Computed values

Task: estimate the LDA on r²SCAN+rVV10 geometries result for a free-standing (10-10) film of 6 cation layers cut from wurtzite (P63mc) ZnO (2×1 cell, bare, doped with 1 Ca for Zn per 34 Å² cell, dopants in the middle layers) (remark: not checked against measurements).
Answer: solution energy (taking up rock-salt CaO and giving off wurtzite ZnO) 0.472 eV per Ca and unsigned change in vacuum-level step relative to the undoped film 0.14 eV

Q: What does one-shot HSE06 on r²SCAN+rVV10 orbitals and geometries give for an unsupported 6-cation-layer ZrO2 (001) slab cleaved from the monoclinic P21/c phase (2×1 cell, bare, 1 Ca on Zr sites and 1 O vacancy per 54 Å² cell, dopants in the middle layers) (remark: not checked against measurements; the doped film is only metastable)?
A: The Ca incorporation energy per Ca (rock-salt CaO in, monoclinic ZrO2 out) is 1.120 eV per Ca.